TaRuCu4 (F-43m)
functional: GGA-PBEsol
formation energy: -0.02 eV/atom

TiZr2Cu (P4mm, tetragonal)
functional: RPA@r2SCAN
formation energy: -0.05 eV/atom

Cs2Cu2ZrTe4 (C222, orthorhombic)
functional: WC
remark: doubtful: it includes the strain energy of another functional's geometry
formation energy: -0.74 eV/atom

NbPt3 (I4/mmm, tetragonal)
functional: r²SCAN
formation energy: -0.71 eV/atom

HfV2N (P4/nmm, tetragonal)
functional: AM05
remark: doubtful: it includes the strain energy of another functional's geometry
formation energy: -0.92 eV/atom

CoAuSn2 (P-3m1, trigonal)
functional: GGA-PBEsol
formation energy: -0.19 eV/atom

MgHg4Zn3Se8 (P3m1)
functional: PBEsol+D3(BJ)
remark: doubtful: it includes the strain energy of another functional's geometry
formation energy: -0.37 eV/atom

Cu2HgSnSSe3 (Amm2, orthorhombic)
functional: GGA-PBEsol
formation energy: -0.23 eV/atom

MoPtSe2Te2 (P-3m1, trigonal)
functional: HSE
remark: doubtful: it includes the strain energy of another functional's geometry
formation energy: -0.27 eV/atom

ordered Hf0.5Zr0.5Fe2 (P-3m1, trigonal)
functional: OFR2
remark: doubtful: it includes the strain energy of another functional's geometry
formation energy: -0.26 eV/atom

Ba3Pd2Cd2 (Immm, orthorhombic)
functional: r²SCAN
formation energy: -0.46 eV/atom

CaAl2O4 (P2_1/m, monoclinic)
functional: LAK
remark: doubtful: it includes the strain energy of another functional's geometry
formation energy: -3.35 eV/atom
expt.: CaAl2O4 (P21/c): formation enthalpy = -560 kcal/mol (298 K)

cubic perovskite CdTiO3 (Pm-3m, cubic)
functional: r²SCAN
formation energy: -2.38 eV/atom
expt.: CdTiO3 (phase not stated): formation enthalpy = -1231.8 kJ/mol, or -2.5535 eV/atom (298 K)

Nb2GeSe2 (R-3m, rhombohedral)
functional: rev-vdW-DF2
formation energy: -0.54 eV/atom

Na2SiSe3 (Cmc2_1, orthorhombic)
functional: PBEsol+D3(BJ)
remark: doubtful: it includes the strain energy of another functional's geometry
formation energy: -0.76 eV/atom

InBN2 (P-6m2, hexagonal)
functional: rev-vdW-DF2
formation energy: 1.10 eV/atom

YSc2Si4 (Immm, orthorhombic)
functional: HSE
formation energy: -0.79 eV/atom

BaLuCuS2Se (Cmcm, orthorhombic)
functional: BLYP
remark: doubtful: it includes the strain energy of another functional's geometry
formation energy: -1.76 eV/atom

CaAu4Sn (F-43m, cubic)
functional: PET-OMat-S (machine-learned potential)
formation energy: -0.43 eV/atom

FeCoPCl (Pmm2)
functional: LDA
remark: doubtful: it includes the strain energy of another functional's geometry
formation energy: -0.28 eV/atom

BaIrGe (P4/nmm)
functional: PET-MAD-S 1.6 (machine-learned potential)
formation energy: -0.66 eV/atom

NaCuIn2Se4 (I-42m, tetragonal)
functional: GGA-PBEsol
formation energy: -0.55 eV/atom

ordered In0.875Ga0.125Sb0.625As0.375 (P3m1, trigonal)
functional: GGA-PBEsol
formation energy: -0.07 eV/atom

Y4ScP5 (I4/m, tetragonal)
functional: vdW-DF2
remark: doubtful: it includes the strain energy of another functional's geometry
formation energy: -1.67 eV/atom